DFT results

crystal, space group, system, experimental value, functional, remark, result
ZnCd3O4(010) slab, C2/m, 8.2 Å film, -, r2SCAN0+D4, "doubtful: the step to a band edge, which was taken from another method's bands, may not hold here", valence band maximum below the vacuum level 5.83 eV
MoO3-II, P21/m, "sheet, 2 layers", MoO3 (Pnma): ionisation energy = 9.5 eV, HSE06@PBE, -, valence band maximum below the vacuum level 9.58 eV
D023 hafnium trialuminide(100) slab, I4/mmm, 10.0 Å film, -, MACE-MPA-0 (machine-learned potential), -, surface energy σ 1.62 J/m^2
Sn2CuAu(11-20) slab, P-3m1, 8.6 Å film, -, GGA-PBE, -, surface energy σ 0.68 J/m^2
magnesium phosphide (Mg3P2), Pn-3m, "(111) facet, 3.5 Å film", bulk Mg3P2 (Ia-3): band gap = 1.6 eV (approximate value), HSE06@PBE, -, theoretical energy gap 2.06 eV
Zr6TaHfSi8, Pm, -, -, rVV10, doubtful: it includes the strain energy of another functional's geometry, formation energy -0.73 eV per atom
Heusler Ni2MnSn, Fm-3m, "(110) surface, 4.2 Å film", -, r²SCAN, -, work function 4.48 eV
MoGeSi, I4mm, -, -, WC, -, average DOS within approximately ±0.2 eV of the Fermi level 0.142 states/eV per atom
Cd2TeSe, P-4m2, -, -, GGA-PBE, -, B_0 40 GPa
Nb3CN2, Amm2, "(010) surface, 4.6 Å film", -, r²SCAN, -, average DOS within approximately ±0.2 eV of the Fermi level 1.135 states/eV per atom
AlInScN3(11-20) slab, P3m1, 6.2 Å film, -, GGA-PBE, -, theoretical energy gap 0.37 eV
silver bismuth sulfide (AgBiS2), R-3m, -, "AgBiS2 (phase not stated): formation enthalpy = -118.6 kJ/mol (298 K, EMF)", PET-OMat-S (machine-learned potential), -, formation energy -0.23 eV per atom